Computed values

LaYAg₂ (110) surface (Fm3̄m, cubic), 7.8 Å film by r2SCAN → computed band gap 0.00 eV
LuAgTe₂ (100) surface (P4̄2₁m, tetragonal), 6.9 Å film by HSE06 → computed band gap 2.22 eV